First-principles data

According to LDA, Bi2GaSbTe6 (Cm) (+1.5% (100) biaxial strain, out-of-plane dimension fixed) (remark: doubtful) has a density of states within about 0.2 eV of the Fermi level of 0.112 states/eV per atom.
According to MACE-MPA-0 (machine-learned potential), WTeO6 (P4/mmm) has a lowest optical phonon at the zone centre (negative if imaginary) of 34.32 cm⁻¹.
At the GGA-PBEsol level, Ge2HfO8Sn (I-4) (uniaxial [001] strain of +0.8%) shows a mean electron effective mass of 0.28 m_e.
According to revPBE, a sheet of TlGaS2 has a computed band gap of 1.29 eV.